Simulation summary

Q: What does DFT (r2SCAN) give for ScIrZn (space group Cmcm)?
A: The permittivity at 633 nm (ε1) is -1.7 and the permittivity at 633 nm (ε2) is 15.

Q: What does DFT (r2SCAN) give for HfZrC (space group C2/m)?
A: The states at Fermi level with spin-orbit coupling is 0.59 per eV per atom and the cohesive energy with spin-orbit coupling is 7.13 eV/atom.